{"compound": "gaseous Rh(iPr-amd)(C2H4)", "system": "name: (N,N'-diisopropylacetamidinato)(ethylene)rhodium", "method": "ωB97M-V//ωB97X-D3(BJ)", "Rh 4d component of the MO emptied upon vertical ionization [%]": 72, "N 2p component of the MO emptied upon vertical ionization [%]": 22, "root-mean-square orbital radius r_rms of the electron removed by vertical ionization [Å]": 1.5}